Within HISS, a (110)-oriented AlRh₂Sc₃ surface (space group P4/mmm, #123) (d_slab = 4.6 Å) (remark: doubtful: it includes the strain energy of another functional's geometry) is found to have a surface energy of 1.6 J m-2.
Within PET-MAD-S 1.6 (machine-learned potential), a (0001)-oriented Zr₂Mg₃ surface (space group R3̄m, #166) (d_slab = 12.9 Å) is found to have a surface energy of 1.9 J m-2.